First-principles data

With DFT-r2SCAN, we obtain for Br hopping between interstitial positions in tetragonal Al3Ru2 in #139 (rate-limiting transition state for 3D diffusion, Br with 4 Al and 2 Ru neighbors) a minimum Br-Al distance of 2.16 Å, a minimum Br-Ru distance of 2.20 Å, a d(Br–nearest ideal Al site) of 1.54 Å and a Br hop length of 2.08 Å.

With ωB97M-V//ωB97X-D3(BJ), we obtain for the gas-phase dissociative ionization e⁻ + Co(C2Me2)(CO)2(NO) → Co(C2Me2)(CO)2 + NO⁺ + 2 e⁻ (C2Me2: 2-butyne) (remark: not checked against measurements; spin-contaminated) a thermodynamic threshold energy at 0 K of 10.18 eV.

With DFT-r2SCAN, we obtain for the B-P pair (B_C–P_Si) in 4H-SiC (4H polytype, charge 0, C3v symmetry, atom: the defect's P, with 3 C and 1 B as neighbours) an Einstein wavenumber ν̃_E in the stiffest direction with the remaining atoms held fixed of 529 1/cm, a single-atom vibrational frequency along the axis of intermediate stiffness with all other atoms frozen of 494 1/cm and an Einstein wavenumber along the softest principal axis (all other atoms fixed) of 493 1/cm.

With HISS, we obtain for Hf on Al's site in wurtzite AlN in P63mc (net spin 0 μB at charge +1 and 1 μB at charge 0) (remark: this method missed its lab check) a (+/0) CTL above the VBM of 5.48 eV and a (+/0) CTL below the CBM of 1.14 eV.

With rev-vdW-DF2, we obtain for fluorine loss from adsorbed MoF2 (MoF2* → MoF* + F*) on the Mo/Si-terminated (110) slab of tetragonal MoSi2 (remark: this method puts whole depositions too far uphill) a reaction energy for separately adsorbed reactants and products of 0.30 eV.

Calculations on a Ba substitutional on B (Ba_B) in cubic BAs in #216 with r²SCAN with HSE06 band edges (remark: this method missed its lab check on levels) yield a zero-phonon energy for hole capture at a centre of charge -1 of 1.04 eV, a reorganisation energy λ for hole capture by a centre of charge -1 of 0.15 eV, an average phonon energy ⟨ħω⟩ for hole trapping at a defect of charge -1 of 37 meV, a HR factor S, lower limit (h⁺ capture, charge state -1) of 4.1, a classical barrier height Eb for nonradiative h⁺ capture at q = -1 of 1.28 eV and an emission bandwidth at room temperature for hole capture by a center of charge -1 of 0.23 eV.

With harmonic transition-state theory on optB88-vdW//rev-vdW-DF2, we obtain for the reaction Mo(cyclo[CCHCHCHCH])(CH2CHCH2)(CO)2* → Mo(CH2CHCH2)(CO)2* + cyclo[CCHCHCHCH]* on Mo(110) (remark: the same calculation in rev-vdW-DF2 missed its lab check on barriers; an adsorbate's ring lies on the surface, and has nearly left its metal) a log10 of the rate constant of the forward reaction in s⁻¹ at 200 °C of 9.2, a log10 of the rate constant of the forward reaction in s⁻¹ at 300 °C of 9.8 and a log10 of the rate constant of the forward reaction in s⁻¹ at 400 °C of 10.3.

With r²SCAN+rVV10, we obtain for a Ge substitutional on Cd (Ge_Cd) in cubic ordered Mg0.75Cd0.25Te in #215 (ordered alloy) an unpaired-electron count n_unp at a net charge of +2 of 0.0, an unpaired-electron count n_unp at a net charge of +1 of 1, an unpaired-electron count n_unp at a net charge of 0 of 0.0 and a Ge local moment for q = +1 (PAW sphere) of 0.12 μ_B.

With TASK, we obtain for near-interface Hf_Al in an a-HfO2/a-Al2O3 stack (a-Al2O3 side, 1.1 Å from interface 1, site with 5 O nearest neighbors) (remark: one site in one model; not converged with the cell's size; the same calculation in HSE06 missed its lab check) a (+1/-1) charge transition level above the VBM of amorphous HfO2 of 4.47 eV.

With HSE06 on r²SCAN geometries, we obtain for an O atom (bonded to 3 In; 2.82 Å from the defect) at an O vacancy (charge 0; the missing O was bonded to 4 In; nearest metals In at 1.8 Å, In at 2.0 Å, In at 2.4 Å, In at 2.6 Å and In at 3.3 Å) in amorphous ternary oxide containing indium and gallium in a mole ratio of 3 to 1 (remark: such values missed their lab check; a learned potential made the glass; it may ionize in a larger cell) a ¹⁷O quadrupole coupling C_Q (eQV_zz/h) of 5.58 MHz.

With r²SCAN on HSE06 geometries, we obtain for the Pt-Sb pair (Pt_Si–Sb_Si) in diamond cubic Si (charge 0, spin 1/2, about Cs symmetry, nucleus: Si with 4 Si at 2.35 to 2.37 Å, 3.85 Å from the atom with the most spin, mean of 2 alike) a net unpaired spin inside the atomic Voronoi polyhedron of 0.043 electrons.

With optB88-vdW//rev-vdW-DF2, we obtain for the reaction Ir(hfac)(CO)2* + O* → Ir(CF3C(O)CC(CF3)O)(CO)2* + OH* on Ir(211) precovered with 5.5 O per nm² (1.82 nm² cell, hfac: hexafluoroacetylacetonate) (remark: the same calculation in rev-vdW-DF2 missed its lab check on clean surfaces' barriers; the layer rearranges into a higher form than its reference, and a lower one may exist; the search may have missed a lower arrangement of the layer) an activation energy relative to the separately adsorbed reactants of 0.87 eV.

With PBEsol + Kubo-Greenwood, we obtain for Cu randomly substituted for W in cubic W in #229 (N_defects/N_sites = 12.0/100, static ions, directional average) (remark: spin-orbit coupling, which is left out, would probably raise it) a ρ0 of 67.6 μΩ·cm and a residual electrical resistivity normalized by defect concentration of 5.6 μΩ cm per % of sites.

Calculations on Ga diffusion along the Σ5 (210)[001] symmetric tilt grain boundary in fcc Rh with DFT-PBEsol (remark: the same calculation in r2SCAN missed its lab check) yield an energy change on segregation from the lowest-energy site in bulk Rh (negative if energetically favourable) of -0.52 eV.

With DFT-PBEsol, we obtain for the band of the wag of CH2 bonded to C and N (mixed with the umbrella of CH3 bonded to C; 2 modes per cell) at the reacting site before the step N-Hf(NH2)(NEtMe)2* + NH3 → N-Hf(NH2)2(NEtMe)* + HNEtMe (earlier: Hf(NEtMe)4 binds at N-H and loses NEtMe as HNEtMe, then NH3 replaces the grafted group's NEtMe with NH2, releasing HNEtMe) on β-Si3N4(0001) with 6.0 NH2 and 6.0 NH per nm² (1.5 nm² cell) (remark: not checked against measurements; rough, from few k-points) an infrared intensity per cell, sum of the two in-plane polarizations of 50 km/mol.

Calculations on interstitial Zn at the Ga core of the Lomer edge dislocation in GaP in F-43m (Burgers vector 1/2⟨110⟩, line along ⟨110⟩, glide plane (001), core structure: 5/7 ring, one defect per 15.4 Å of line) with dielectric-dependent r²SCAN hybrid on r²SCAN geometries (remark: the same calculation in r2SCAN missed its lab check in Si; may be much too strong, as the cell's other dislocations add to the shear; the crystal between the cell's cores is strongly sheared) yield a defect–dislocation interaction energy at EF = Eg/2 above the VBM, attraction counted as positive, charge 0 at the core and +2 in bulk of 1.99 eV.

Calculations on SiH3N(CH3)2 adsorbed on Si-terminated IrSi(011) (axes b < a < c) precovered with 5.1 F per nm² (1.57 nm² cell) with RPBE//rev-vdW-DF2 (remark: the same calculation in rev-vdW-DF2 missed its lab check on clean surfaces; it may split as it lands) yield an adsorption energy (negative values indicate binding) of -0.21 eV.

Calculations on the third transition state in the aqueous oxidation of the Ge-Sn bond of GeF3-SnH3 (a cluster model of GeSn) by H2O2 (3 further explicit waters, etchant at 1 mol/L, multistep oxidation; at this point: Sn-O forms and Sn-O breaks) with ωB97M-V/SMD//B3LYP-D4 yield an IAO charge on the central Ge atom of 1.00 e and an IAO charge q(Sn) of the leaving atom of 1.08 e.

Calculations on the Hf-Zr pair (Hf_Si–Zr_Si) in low quartz (SiO2) (charge -1, spin 1/2, about C1 symmetry, nucleus: O with 1 Si at 1.59 Å and 1 Hf at 1.95 Å, 4.65 Å from the atom with the most spin) with DFT-HSE06 (remark: a lower, rearranged state exists) yield an oxygen-17 hyperfine interaction tensor eigenvalue closest to zero of -17.4 MHz, a ¹⁷O HFC principal value Aii (second largest in magnitude) of -17.6 MHz, a ¹⁷O principal hyperfine coupling constant (largest in magnitude) of -25.9 MHz and a core contribution to the ¹⁷O Fermi contact term of 1.84 MHz.

Calculations on a gain peak (mostly the symmetric C-H stretch of CH3 bonded to N) in the infrared difference spectrum (after less before, reacting groups only, field normal to the surface, 20 cm-1 line width) of the step SiMe3(NMe2) → SiMe3* + NMe2* on Ag(111) with no preadsorbed species (supercell cross-section 1.2 nm²) with r²SCAN+rVV10 (remark: not checked against measurements; the product may have lower forms) yield an IR band strength gained per cell, quoted for a single line with the same peak height of 38 km/mol.

With PW6B95-D3(BJ)//ωB97X-D3(BJ), we obtain for the gas-phase protolysis NiCp2 + PH3 → Ni(PH2)Cp + CpH (remark: the same calculation in ωB97M-V missed its lab check on activation energies) an activation enthalpy ΔH‡ at 298 K for the triplet pathway from isolated reactants of 131.8 kJ mol⁻¹.

With rev-vdW-DF2, we obtain for an ordered monolayer of the amine C10H6F17N (R-NH2 → RNH2*, R = 1H,1H,2H,2H-perfluorodecyl) on bare (111)-oriented gold surface (surface density 2.75 molecules per nm², 1 in each cell) (remark: without the herringbone reconstruction) a number of gauche defects in the tails of 0 per cell, a mean molecule–substrate bond count of 1 per molecule and a N_ads–Au_surf bond distance of 2.43 Å.

Calculations on the B-N pair (B_N–N_B) in hexagonal BN (at the measured lattice, charge +1, spin 1/2, about Cs symmetry, nucleus: N with 1 N at 1.34 Å and 2 B at 1.45 to 1.54 Å, with the most spin) with r²SCAN on HSE06 geometries (remark: the sign means little, as η is near 1) yield a ¹⁴N quadrupole coupling constant e²qQ/h of 3.20 MHz.

With PBEsol ΔSCF on r²SCAN geometries, we obtain for the Lu-Cu pair (Lu_Hf–Cu_i) in monoclinic HfO2 in #14 (charge -2, atom: Lu with 7 O at 2.20 to 2.33 Å and 1 Cu at 2.60 Å, part of the defect) (remark: such values missed their lab check, which had only other elements) a Lu 4d core-level shift with respect to Lu_Hf in the -1 charge state of -0.14 eV.

Calculations on a Si atom (in C4H13N2Si; bonded to H and 2 N, and to O of the surface) of the adsorbed product of the step O-H* + SiH(NMe2)3 → O-SiH(NMe2)2* + HNMe2 on OH-terminated anatase TiO2(001) (4.7 terminal OH nm⁻²) (coverage 0.78 × 10¹⁴ cm⁻²) with HSE06 ΔSCF on r²SCAN+rVV10 geometries (remark: not checked against measurements; the real surface's full reconstruction is left out; the product may have lower forms) yield a Si 2p3/2 core-level binding energy shift relative to Si bonded to H and 3 N in SiH(NMe2)3 vapor of 0.69 eV.

Calculations on Co on Al's site in Ga3AlP4 in P-43m (an ordered alloy) with r²SCAN with HSE06 band edges (remark: less sure for a partly filled d or f shell; this method missed its lab check) yield a (+/0) CTL above the VBM of 0.28 eV, a (+/0) CTL below the CBM of 2.01 eV, a (0/−) CTL above the VBM of 0.63 eV and a (0/−) CTL below the CBM of 1.66 eV.

With RPBE on rescaled rev-vdW-DF2 geometries, we obtain for a single H_Si defect in the first atomic layer of Co/Si-terminated CoSi2(110) (side-of-vacancy site for H, vacancy formation energy included) (remark: the same calculation in rev-vdW-DF2 missed its lab check on pure metals; metastable, as the impurity lies lower away from the site) a ΔE_sub for H replacing Si, gas-phase ½ H2 and solid Si references of 1.18 eV and an E_segr from a like site at 3.8 Å depth to this site (negative if exothermic) of -0.81 eV.

Calculations on one CO2 molecule in amorphous GeSe2 (at one cell's lowest site, centred 1.73 Å from the nearest atom of the undisturbed glass, closest contact O to Se 3.04 Å) with rev-vdW-DF2 on r²SCAN+rVV10 geometries (remark: not checked against measurements; a learned potential made the glass; counted from a lower form of the glass) yield an incorporation energy E_inc (free-gas reference, negative means bound) of -0.38 eV.

With RPBE, we obtain for the (21-31) twin boundary in hcp Ru with Zr solute (A = 0.93 nm² per solute) (remark: only its sign in r2SCAN was checked against measurements) an effect of solute on work of separation, per solute atom, Rice-Wang (positive = cohesion-enhancing, negative = embrittling), ground-state solute site on either fracture surface of -0.58 eV.

With r²SCAN on HSE06 geometries, we obtain for C on Al's site next to C on O's site in α-Al2O3 in R-3c (charge 0, spin 1/2, about C1 symmetry, nucleus: O with 4 Al at 1.83 to 2.00 Å, 2.6 Å from the atom with the most spin) an oxygen-17 quadrupole coupling constant (QCC) of 2.24 MHz and a net unpaired spin inside the atomic Voronoi polyhedron of 0.057 electrons.

Calculations on a C atom (bonded to H, 2 C and Co; one of 5 alike) of intact adsorbed CoCp(CO)2 on bare (0001)-oriented cobalt surface (coverage 1.19 × 10¹⁴ cm⁻²) with r²SCAN ΔSCF on r²SCAN+rVV10 geometries (remark: not checked against measurements) yield a core-level C 1s binding-energy shift (relative to C bonded to H, 2 C and Co in gaseous CoCp(CO)2, after adding the adsorbate-free surface's work function) of -1.48 eV, an initial-state part of the C 1s shift (relative to C bonded to H, 2 C and Co in gaseous CoCp(CO)2, after adding the adsorbate-free surface's work function) of 0.85 eV and a final-state (screening) part of the C 1s shift (relative to C bonded to H, 2 C and Co in gaseous CoCp(CO)2, after adding the adsorbate-free surface's work function) of -2.33 eV.

Calculations on the NbOI2-type NbOCl2 monolayer (strain of -2% along the metal-oxygen chains, halogen-bridged lattice constant held, relaxed from polar initial positions) with DFT-PBEsol (remark: the same calculation in r2SCAN+rVV10 missed its lab check; it has no polar well) yield a polar displacement of the metal sublattice along the M–O chain axis of 0.000 Å.